Computed values

Formula & System & Method & Remark & Closest bonding distance of adsorbate O to surface Ni [angstrom] & Closest bonding distance of adsorbate C to surface Si [angstrom] & Closest bonding distance of adsorbate O to surface Si [angstrom] & Largest change in d(C–O) from the free to the adsorbed molecule [angstrom] & Maximum change in C–C bond length upon adsorption [angstrom] & Largest change in d(C–F) from the free to the adsorbed molecule [angstrom] \\
\hline
CF3COOH adsorbed on bare NiSi(010), in the setting Pnma, whose b is the shortest axis & coverage 0.89 per nm², intact & r2SCAN+rVV10 & the thin slab distorts; the surface is metastable, as it has a lower form; at best metastable, as a reacted form is lower in r2SCAN+rVV10 & 2.12 & 2.00 & 1.69 & 0.187 & -0.018 & 0.016 \\